{"compound": "RuIn3(100) surface", "space_group": "P4_2/mnm", "system": "thickness t = 7.0 Å", "method": "r2SCAN+rVV10", "remark": "doubtful: it includes the strain energy of another functional's geometry", "surface energy [J m⁻²]": 1.7}
{"compound": "pentatitanium trisilicide (Ti5Si3)", "space_group": "P6_3/mcm", "system": "lithium dopant on a titanium site (Li_Ti) (15-fold site), 1 out of 20", "method": "r2SCAN+rVV10", "electronic DOS in a window of about ±0.4 eV centered on the Fermi energy [states/eV per atom]": 0.620}
{"compound": "CaPd6Bi", "space_group": "P4/mmm", "system": "scandium dopant on a calcium site (Sc_Ca), 1 out of 4", "method": "HSE06 hybrid DFT", "electronic DOS in a window of about ±0.4 eV centered on the Fermi energy [states/eV per atom]": 0.260}
{"compound": "CuSnSbSe3", "space_group": "P21/m", "system": "(110) surface, 10.7 Å film", "method": "r2SCAN meta-GGA", "computed electronic band gap [eV]": 0.9}
{"compound": "PdPt3Si4", "space_group": "Pm", "method": "MACE-MPA-0 (machine-learned potential)", "G_VRH [GPa]": 65.81, "VRH-averaged elastic modulus E [GPa]": 175.9, "highest Γ-point phonon frequency of the simulation cell [1/cm]": 362.2, "energy of mixing ΔE_mix (reference states: PtSi and PdSi, both in space group Pnma) [meV per atom]": -3.726, "Poisson's ratio from the Hill-averaged bulk and shear moduli": 0.336, "longitudinal wave velocity of the polycrystalline aggregate [km/s]": 4.908}
{"compound": "sulphotsumoite (Bi3Te2S)", "system": "bromine dopant on a sulfur site (Br_S), 1 out of 6", "method": "HSE06 hybrid DFT", "remark": "doubtful: it includes the strain energy of another functional's geometry", "substitution energy [eV]": -0.3}
{"compound": "CuInSeS", "space_group": "Cc", "method": "DFT-LDA", "polycrystalline transverse sound velocity [km/s]": 2.197, "Debye temperature (elastic) [K]": 262.6}
{"compound": "GaS", "space_group": "R-3m", "system": "Cr substituting for S, 25% Cr", "method": "rVV10", "remark": "doubtful", "total magnetic moment per cell [μ_B]": 0.250, "highest spin magnetic moment among all atomic sites [μ_B]": 0.228}